Simulation summary

Crystal	Case	Functional	Remark	Areal density of O(film)–Pt(electrode) contacts [per nm²]	Minimum O(film)–Pt(electrode) interatomic distance d_min [Å]	⟨d⟩ of O(film)–Pt(electrode) contacts [Å]	Areal density of Ti(film)–Pt(electrode) contacts [per nm²]	Minimum Ti(film)–Pt(electrode) interatomic distance d_min [Å]	⟨d⟩ of Ti(film)–Pt(electrode) contacts [Å]
tetragonal P4mm PbTiO3(001) ferroelectric capacitor with Pt(001) electrodes under short-circuit boundary conditions	21 cation planes thick, ending in TiO2, fcc Pt strained to fit the film, abrupt single-domain model, at the interface that the polarization points away from	r2SCAN+rVV10	not checked against measurements	13.3	2.07	2.07	26.6	3.05	3.05